Calculated properties

formula & symmetry & case & functional & remark & result \\
\hline
CuTl₂Cl₂Br₂ & I4/mmm & - & DFT (PBEsol) & - & formation energy -0.8 eV/atom \\
Fe8GaC4 & I4/m & on the lattice of Fe8GaN4 & PBEsol+DMFT & - & largest lasting moment of a d shell in the paramagnet 0.899 μB; largest instantaneous moment of a d shell 1.933 μB; mass enhancement of the quasiparticles 2.068 \\
aluminium monoselenide (AlSe) & P6₃mc & - & RS-DDH & - & theoretical band gap 2.1 eV \\
NbCoO₃ & R3̄ & - & DFT (PBEsol) & not the ground state & reflectance at 589 nm 44.82 %; refractive index at 589 nm 2.566; extinction coefficient at 589 nm 2.426; refractive index at 193 nm 1.946; extinction coefficient at 193 nm 1.454 \\
CrPd5Cu2 & I4/mmm & - & BEEF-vdW & not the ground state & formation energy -0.1 eV/atom \\
NiV₈ & I4/mmm & - & MACE-MPA-0 (machine-learned potential) & - & shear modulus (Hill average) 49.48 GPa; Young's modulus (Hill average) 136.8 GPa; elastic constant C11 269.1 GPa; elastic constant C12 152.8 GPa; elastic constant C13 154.6 GPa; elastic constant C33 275.2 GPa \\
InPd₆Gd₂ & P3̄m1 & -1.5% axial strain in the [0001] direction & DFT (r2SCAN) & - & spin polarisation near the Fermi level 9.22 %; largest spin moment on one atom 7.093 μB; energy relative to the unstrained cell 0.914 meV/atom; uniaxial stress, positive in tension -1.035 GPa \\
Hg₅MgTe₆ & P3m1 & +1.5% axial strain in the [112̄0] direction & SevenNet-l3i5 (machine-learned potential) & - & volume 37 Å³/atom \\